1. Al3B5N5P3 (P3m1): r2SCAN+D3(BJ) computed band gap 0.00 eV
2. RhSn2 (Cmce), (010)-plane biaxial strain: -1%: HSE12 computed band gap 0.00 eV; vs experimental value: unstrained RhSn2 (C16, I4/mcm): band gap = 0 eV (a metal, no gap)
3. As3Ga2In4N3 (P3m1): LAK computed band gap 0.00 eV
4. Co7Ni5 (Pmm2), +3% uniaxial deformation along [001], cell otherwise fixed: HISS computed band gap 0.00 eV